| compound | symmetry | case | functional | remark | result |
|---|---|---|---|---|---|
| matlockite-type SrClF | P4/nmm | interstitial Sr, in the growth that favours it most | r²SCAN with HSE06 band edges | further charges may be stable | formation energy with Fermi level in mid gap 1.62 eV |
| Mg2SiSe4 | Pnma | point defect Se_{Si} | r²SCAN with HSE06 band edges | - | transition level above valence band (-1/-2) 2.04 eV; transition level below conduction band (-1/-2) 1.02 eV; transition level above valence band (-2/-4) 2.98 eV; transition level below conduction band (-2/-4) 0.09 eV |
| (010)-oriented KNp(SO4)2 surface | P-1 | O-terminated, with O and K beneath, from the bulk band edges | HSE06 | - | electron affinity 1.74 eV |
| GeS2 | I-42d | point defect S_{Ge} | DD-RSH-CAM | - | transition level above valence band (-1/-2) 2.65 eV; transition level below conduction band (-1/-2) 1.78 eV |
| thallium vanadium oxide Tl4V2O7 | P-3m1 | (10-11)-oriented surface, terminated by 2 O, with Tl beneath | r2SCAN | - | tensile surface stress averaged over directions 0.4 N/m |
| yttrium iron silicide YFe2Si2 | I4/mmm | (001)-oriented surface, Y-terminated, with Si beneath and, on the other side, Si-terminated, with 2 Fe beneath | r2SCAN | - | mean surface energy 1.99 J/m²; mean tensile surface stress averaged over directions 0.6 N/m |
| SmIrSb | Pnma | (101) surface, ending in Sm over SmIr | r2SCAN | - | surface energy 1.11 J/m² |
| CuIn3P2Te2 | P-4m2 | - | r²SCAN+rVV10 | - | nearest neighbours (Cu–Te) 2.55 Å; nearest neighbours (In–P) 2.57 Å |
| ZB GaAs | - | nearest-neighbor O_{As}–Se_{As} pair | r2SCAN | the host may rearrange around O_As–Se_As(0) | transition level above valence band (+2/0) 0.23 eV |
| MnSiO3 | C2/c | single Mn ↔ Si site swap, charge: 0 | r²SCAN+U | - | energy to exchange two nearby atoms 2.26 eV |
| CaSe2O5 | Pbca | point defect Na_{Ca} | r²SCAN with HSE06 band edges | - | unpaired electrons (charge +2) 1; unpaired electrons (charge +1) 0.00; unpaired electrons (charge 0) 1; unpaired electrons (charge -1) 0.00 |
| y-Y2Si2O7 | - | point defect N_{O}, reduced coordinates (0.99, 0.25, 0.34), position 2e | r²SCAN with HSE06 band edges | - | transition level above valence band (+1/0) 1.25 eV; transition level below conduction band (+1/0) 5.82 eV; transition level above valence band (0/-1) 2.09 eV; transition level below conduction band (0/-1) 4.99 eV |
| calcium zinc oxide Ca2ZnO3 | Cmc2_1 | point defect Li_{Zn} | r²SCAN with HSE06 band edges | - | zero phonon line (electron capture at charge 0) 2.83 eV; relaxation energy (electron capture at charge 0) 1.07 eV; mean phonon energy (electron capture at charge 0) 55 meV; lower bound on the Huang Rhys factor (electron capture at charge 0) 19.6; classical barrier to nonradiative capture (electron capture at charge 0) 0.73 eV; emission peak if radiative (electron capture at charge 0) 1.76 eV |
| tungsten molybdenum selenide W7MoSe16 | P-6m2 | single Mo ↔ W site swap, charge: 0 | r²SCAN+rVV10 | - | energy to exchange two nearby atoms 0.00 eV |
| yttrium palladium germanide YPd2Ge | Pnma | (101)-oriented surface, Y-terminated, with Y and Pd2Ge beneath | r2SCAN | - | work function 3.18 eV |
| Ba-Mg-Bi compound BaMg2Bi2 | P-3m1 | point defect Er_{Ba} | HSE06 | 4f levels left out | transition level above valence band (+1/0) 1.12 eV; transition level below conduction band (+1/0) 0.00 eV |
| Y-Rh-Ga compound Y3Rh3Ga8 | Immm | point defect V_{Y}^{0}, lattice site 2a (0 0 0), μ_Y at the Y-rich limit | r2SCAN | - | unrelaxed formation energy 3.91 eV; change of net moment 0.0 μB |
| (100)-oriented cubic double perovskite Sr2CrReO6 surface | - | CrReO4-terminated, with Sr2O2 beneath | r2SCAN | - | work function 3.82 eV |
| neodymium promethium thulium selenide Nd4PmTm3Se8 | R-3m | point defect V_{Nd}^{0}, 9e (0.5, 0, 0), Nd-rich environment | r²SCAN+rVV10 | - | formation energy 1.11 eV |
| SnO2 | P42/mnm | La migration by the vacancy mechanism, rutile, on Sn's site, paired with a vacancy of Sn, charge -5 | r2SCAN | The guest and the vacancy have formal charges of one sign, so they may repel, and be kept together only by the definition | migration barrier (along [0 0 1]) 3.54 eV; top of the highest hop in which the guest moves 1.18 eV; upper bound on the migration barrier (in all three dimensions) 4.11 eV |
| Ruddlesden–Popper NaNdTiO4 | P4/nmm | self-localized electron | r2SCAN | The perfect crystal gains by a distortion that a defect or a carrier set off in another calculation, so it is probably unstable at 0 K, and these numbers are for the undistorted form | trapping energy 0.10 eV; level below conduction band 0.73 eV; distortion energy 0.63 eV |
| V3SCl7 | Cm | - | r²SCAN+U+rVV10 | - | exfoliation energy 14.0 meV/Å²; exfoliation energy 53 meV/atom; layer step in vacuum level 0.22 eV; layer thickness between outermost nuclei 2.79 Å; layer spacing in the crystal 5.75 Å |
| lithium niobium oxide LiNbO2 | R3m | (01-111)-oriented surface, O-terminated, with Li beneath, from the bulk band edges | r2SCAN | - | electron affinity 1.43 eV |
| gallium vanadium oxide GaVO3 | P6_3/mmc | (10-10)-oriented surface, GaO2-terminated, with V2O2 beneath, from the bulk band edges | HSE06 | - | electron affinity 2.79 eV |